{"formula": "ScSbO₄", "sg": "P2₁/c", "xc": "r2SCAN+rVV10", "electrons' distance to the next band at their edge [eV]": 1.01, "holes' least distance to the next band, among the states near their edge [eV]": 0.28, "hole mass in the lightest direction [mₑ]": 1.84, "hole mass in the heaviest direction [mₑ]": 2.06, "distance from the holes' edge to the other spin's [eV]": 0.00, "holes' distance to the next band at their edge [eV]": 0.35}
{"formula": "trirutile Al₂TeO₆", "xc": "r2SCAN+rVV10", "electrons' distance to the next band at their edge [eV]": 0.84, "holes' least distance to the next band, among the states near their edge [eV]": 0.52, "hole mass in the lightest direction [mₑ]": 1.23, "hole mass in the heaviest direction [mₑ]": 1.74, "distance from the holes' edge to the other spin's [eV]": 0.00, "holes' distance to the next band at their edge [eV]": 0.85}
{"formula": "LiCuAl₂S₄", "sg": "Pc", "xc": "r2SCAN", "electrons' distance to the next band at their edge [eV]": 0.69, "holes' least distance to the next band, among the states near their edge [eV]": 0.00, "hole mass in the lightest direction [mₑ]": 3.15, "hole mass in the heaviest direction [mₑ]": 12.14, "distance from the holes' edge to the other spin's [eV]": 0.00, "holes' distance to the next band at their edge [eV]": 0.17}
{"formula": "Ga(OH)2F", "sg": "P-1", "xc": "r2SCAN", "electrons' distance to the next band at their edge [eV]": 2.63, "holes' least distance to the next band, among the states near their edge [eV]": 0.00, "hole mass in the lightest direction [mₑ]": 1.64, "hole mass in the heaviest direction [mₑ]": 40.8, "distance from the holes' edge to the other spin's [eV]": 0.00, "holes' distance to the next band at their edge [eV]": 0.10}